DFT results

* Sr3AuAl3Ge2 (P-62m): r2SCAN meta-GGA DOS at the Fermi level (SOC included) 0.17 per eV per atom
* hexagonal B2 In1 Ta3 (No. 194): r2SCAN meta-GGA DOS at the Fermi level (SOC included) 0.28 per eV per atom
* rhombohedral Ag1 Au4 Zn10 (No. 166): r2SCAN meta-GGA DOS at the Fermi level (SOC included) 0.30 per eV per atom
* Sr2RhIr3Ge4 (P-4m2): r2SCAN meta-GGA DOS at the Fermi level (SOC included) 0.44 per eV per atom